Computed values

r2SCAN meta-GGA run on NaCm₂F₈ [C2/m] finished: average volume per atom = 13.8 Å³ per atom
r2SCAN meta-GGA run on Pd₂Rh₃V₃ [Immm] finished: average volume per atom = 13.8 Å³ per atom